Simulation summary

cubic perovskite rubidium manganese fluoride
functional: PBEsol+U
remark: not the ground state
magnetization M: 1.00 Bohr magnetons per atom

rock-salt LuS (space group Fm-3m), (110) surface, 9.4 Å film
functional: PBE
remark: doubtful: it includes the strain energy of another functional's geometry
E$_{surf}$: 1.12 J m-2

(001) cubic titanium surface (space group Fm$\bar{3}$m), 12.2 Å film
functional: PBEsol
density of states N(E) averaged over approximately E$_F$ ± 0.2 eV: 2.047 states/eV per atom

NiCuAl (space group Cm)
functional: AM05
remark: doubtful: it includes the strain energy of another functional's geometry
formation energy: -0.26 eV/atom